First-principles data

| Formula | Case | Method | Remark | Result |
|---|---|---|---|---|
| alpha-Al2O3 | Mg_Al–C_Al center, charge 0, atom: Mg with 6 O at 1.93 to 2.09 Å, part of the defect | PBEsol ΔSCF on r²SCAN geometries | such values missed their lab check, which had only other elements; the frozen core may make Mg's shifts 10 to 20% too large | Mg 2p core-level shift with respect to Mg_Al in the -1 charge state 0.81 eV |
| MgO (magnesium oxide) | point defect H_i, charge -1, atom: Mg with 6 O at 1.97 to 2.13 Å, 3.5 Å from the defect | HSE06 ΔSCF on r²SCAN geometries | such values missed their lab check, which had only other elements; the frozen core may make Mg's shifts 10 to 20% too large | Mg 2p XPS chemical shift relative to the defect-free host -0.61 eV |